Calculated properties

r²SCAN+rVV10 predicts that CsTlTiTe3 (C2/c, monoclinic) has an energy above hull of 51 meV/atom, a cohesive energy of 3.41 eV/atom, a density of 5.62 g/cm³ and a formation energy with spin-orbit coupling of -0.796 eV/atom. r2SCAN meta-GGA predicts that La6AuZn5 (Immm, orthorhombic) has a permittivity at 633 nm (ε1) of -3.8 and a permittivity at 633 nm (ε2) of 21. r²SCAN+rVV10 predicts that C18H14CuN8O8S2 (P-1) has a mean Bader charge (Cu) of 1.21 e, a mean Bader charge (C) of 0.78 e, a mean Bader charge (O) of -1.24 e, a mean Bader charge (N) of -1.31 e, a mean Bader charge (H) of 0.31 e and a mean Bader charge (S) of 0.38 e. r2SCAN meta-GGA gives ScMgPtZn (F-43m) a unscreened plasma energy of free electrons of 5.88 eV, a lowest plasmon of 13.04 eV, a plasmonic quality −ε1/ε2 at 633 nm of 1.1, a sunlight absorbed by an opaque piece of 35 %, a daylight through a 10 nm film of 51 % and a mean interband ε2 from 800 to 2500 nm of 33. r2SCAN meta-GGA predicts that CrPt9Sn2 (P4/mmm, tetragonal) has a mean Bader basin volume (Cr) of 9.6 Å³, a mean Bader basin volume (Pt) of 17.0 Å³ and a mean Bader basin volume (Sn) of 13.4 Å³. HSE06 hybrid DFT gives SrNiIrO6 (P312) a calculated band gap of 1.83 eV. r²SCAN + SOC gives TiAg4 (I4/m, tetragonal) a magnetic anisotropy constant of 0.068 MJ/m³ and a magnetic anisotropy energy of 0.036 meV per magnetic atom. r²SCAN+rVV10 gives C23H12OS2 (C2) an electron density of states mass of 5.1 m_e, an effective density of conduction states at 300 K of 2.8e+20 per cm³, a distance to the next conduction band of 0.00 eV, a hole mass of 13 m_e, a hole density of states mass of 12 m_e and an effective density of valence states at 300 K of 9.8e+20 per cm³.